DFT results

[N12] TiSe₂ (titanium diselenide) in #166, 2D sheet, 1-layer (remark: doubtful: it includes the strain energy of another functional's geometry): E_form = -1.1 eV per atom
[DFT (LDA)] PdAg8 in I4/mmm (remark: doubtful: it includes the strain energy of another functional's geometry): E_form = 0.0 eV per atom
[DFT (r2SCAN)] HfTiNbPd in P4mm: E_form = -0.3 eV per atom
[PET-OMAD-S (machine-learned potential)] PdAu₂Zn₆ in #12: E_form = -0.3 eV per atom
[DFT-PBEsol] Al₄GaP₃As₂ in #8: E_form = -0.5 eV per atom
[DFT-PBEsol] Cs₃NaAu₂As₂ in #6: E_form = -0.4 eV per atom
[hybrid DFT (HSE06)] VCu₇Ru in #44 (remark: doubtful: it includes the strain energy of another functional's geometry): E_form = 0.1 eV per atom
[r2SCAN+D3(BJ)] CaC₁₂ in #191: E_form = -0.1 eV per atom
[DFT-PBEsol] MgCd₃SeSTe₂ in #8: E_form = -0.6 eV per atom
[PET-OMat-S (machine-learned potential)] CoGe₂ (cobalt digermanide) in #140: E_form = -0.1 eV per atom
[vdW-DF-cx] InPd₄Sb₃ in #44 (remark: doubtful: it includes the strain energy of another functional's geometry): E_form = -0.4 eV per atom
[PET-MAD-S 1.6 (machine-learned potential)] SrLa₃MgIn₃ in #160: E_form = -0.5 eV per atom
[PET-OMAD-S (machine-learned potential)] Ba2Au3Zn4Ge in P-4m2: E_form = -0.4 eV per atom
[DFT (r2SCAN)] LaInOSe₂ in #129: E_form = -2.1 eV per atom
[r2SCAN+rVV10+SOC] Hf₄CN₂ in #1 (remark: doubtful: it includes the strain energy of another functional's geometry): E_form = -1.5 eV per atom
[DFT-PBEsol] BaSr₃Se₃Te in #71: E_form = -1.9 eV per atom
[MS-B86bl] Fe₅Al₈ in #217 (remark: doubtful: it includes the strain energy of another functional's geometry): E_form = -0.3 eV per atom
[optB88-vdW] SrPtZn in P-6m2 (remark: doubtful: it includes the strain energy of another functional's geometry): E_form = -0.8 eV per atom
[MS2] Cs2CeI5Br in Cm (remark: doubtful: it includes the strain energy of another functional's geometry): E_form = -1.6 eV per atom
[DFT-PBEsol] Ag₃Ga₂AlSe₆ in #82: E_form = -0.5 eV per atom
[DFT-PBEsol] KAg₃ClF₅ in #6: E_form = -1.3 eV per atom
[hybrid DFT (HSE06)] MnNiGe in #62 (remark: doubtful: it includes the strain energy of another functional's geometry): E_form = -0.3 eV per atom
[DFT (r2SCAN)] HfV₂WN₂ in #99: E_form = -0.9 eV per atom
[optB88-vdW] In5Ga3TeSe7 in Pm (remark: doubtful: it includes the strain energy of another functional's geometry): E_form = -0.5 eV per atom